First-principles data

a-In–Ga–Zn–O with cation ratio In:Ga:Zn = 1:1:4, Zn atom (bonded to 4 O at 1.92 to 2.07 Å), sample 2, generated by quenching, no defect introduced
functional: r2SCAN with semicore states
remark: such values missed their lab check; a learned potential made the glass
zinc-67 quadrupolar coupling C_Q: 27.3 MHz

appearance of Cl⁺ from gaseous HfCl<sub>2</sub>I under electron impact (co-products: HfClI + 2 e⁻)
functional: ωB97M-V//ωB97X-D3(BJ)
remark: not checked against measurements; spin-contaminated
0 K thermochemical limit for the reaction: 18.05 eV

1-dimethylamino-2-methyl-2-propanol adsorbed on hydroxylated α-Al2O3(0001), with 15.3 bridging OH per nm², 0.73 intact molecules per nm²
functional: r2SCAN+rVV10
surface distortion energy: 0.08 eV
adsorbate strain energy (distortion/interaction analysis): 0.14 eV
interaction energy (E<sub>int</sub>) of the distorted fragments, adsorbate and surface: -1.33 eV
nonlocal correlation contribution to the adsorption energy (dispersion): -0.46 eV

S(ads) on bare Rh(111), atomic adsorption, θ = 1.01 nm⁻²
functional: vdW-DF2
remark: the same calculation in r2SCAN+rVV10 missed its lab check
adsorption energy, negative when adsorption is favourable: -4.65 eV

Ni<sub>2</sub>CuSn (#225), r2SCAN-relaxed structure
functional: PBEsol + Boltzmann transport with a constant mean free path
remark: not checked against measurements; the lattice has imaginary phonons at 295 K in one or more functionals
transverse orbital magnetoresistance ratio averaged over three axes for field times mean free path of 100 T nm: 0.59 %
transverse orbital magnetoresistance ratio averaged over three axes for field times mean free path of 1000 T nm: 16 %
orbital Δρ/ρ (B ∥ I, three-axis average, Bℓ = 100 T nm): 0.15 %
orbital Δρ/ρ (B ∥ I, three-axis average, Bℓ = 1000 T nm): 4.9 %

bare Ru(0001) surface, reaction Ru(tmm)(CO)3 → Ru(tmm)(CO)2* + CO* (Ru(tmm)(CO)3 = tricarbonyl(trimethylenemethane)ruthenium) at a full inhibitor layer of trichloro(propyl)silane (bound by Si(nPr)Cl3 → SiC3H7Cl* + 2 Cl*; 1.3 per nm²), cell footprint 1.57 nm²
functional: r2SCAN+rVV10
remark: not checked against measurements; the inhibitors move aside, over an unknown barrier
reaction energy with the products still adsorbed, referenced to the separated reactants: -3.47 eV

Si(111) whose top-layer Si atoms each carry one H, etch step (*Si)GeI3 + H(g) → *Si• + GeHI3(g) (H• breaking the last Ge-Si back bond, from the Ge side), simulation cell with a 1.15 nm² cross-section parallel to the surface
functional: transition-state theory on RPBE//r2SCAN+rVV10
remark: r2SCAN+rVV10 missed its lab check on barriers; semilocal DFT tends to lower or remove radicals' barriers
log10 of the reaction rate per free site (s⁻¹) from the gas at 1 Torr and 25 °C: 0.3
log10 of the reaction rate per free site (s⁻¹) from the gas at 1 Torr and 250 °C: 2.5
log10 of the reaction rate per free site (s⁻¹) from the gas at 1 Torr and 600 °C: 3.6

H<sub>2</sub>S adsorbed on α-cristobalite SiO<sub>2</sub>(101) with 4.9 Cl per nm², 0.61 intact molecules per nm²
functional: rev-vdW-DF2//r2SCAN+rVV10
remark: not checked against measurements
adsorption energy, negative when adsorption is favourable: -0.18 eV

gaseous RhH(CO)2, name: dicarbonylhydridorhodium
functional: ωB97M-V//ωB97X-D3(BJ)
Rh 4d character of the excess-electron orbital in the relaxed anion: 29 %
C 2p character of the excess-electron orbital in the relaxed anion: 18 %
Rh 5s character of the excess-electron orbital in the relaxed anion: 16 %
C 2s character of the excess-electron orbital in the relaxed anion: 11 %
H 1s character of the excess-electron orbital in the relaxed anion: 8 %
O 2p character of the excess-electron orbital in the relaxed anion: 7 %

amorphous Ga-Zn-O with Ga:Zn = 1:1, Ga atom (bonded to 4 O; 2.56 Å from the defect) at interstitial H (charge +1; as a hydroxyl; nearest metals Ga at 2.4 Å, Ga at 2.6 Å, Zn at 2.6 Å, Zn at 2.6 Å and Zn at 2.6 Å)
functional: HSE06 on r2SCAN geometries
remark: such values missed their lab check; a learned potential made the glass; includes a lasting rearrangement of the glass
nuclear quadrupole coupling constant C_Q of ⁷¹Ga: 26.7 MHz

pair of neutral Co and Os atoms in vacuum, zero of energy at infinitely separated atoms, lowest electronic state obtained
functional: scalar-relativistic CCSD(T)
remark: not checked against measurements; lacks spin-orbit coupling, which matters here; less sure, as one determinant describes the pair poorly
energy relative to the separated atoms at R = 1.6 Å: 4.673 eV
energy relative to the separated atoms at R = 1.8 Å: -0.076 eV
energy relative to the separated atoms at R = 2 Å: -1.545 eV

H_i in a-In-Ga-Zn-O (In:Ga:Zn = 4:1:1), 174-atom model no. 6, E<sub>F</sub> = E<sub>CBM</sub>, chemical potential from ½H<sub>2</sub>
functional: HSE06 (relaxed in HSE06)
remark: a learned potential made the glass; not checked against measurements
minimum formation energy among the sites for charge +1: -1.74 eV
lowest formation energy over sites at charge -1, considering only hydride configurations at -1: 0.79 eV